Within r²SCAN+rVV10, a single adsorbed manganese atom on (111)-oriented gold strained 3% in biaxial tension is found to have a place-exchange energy with a surface atom of -0.547 eV.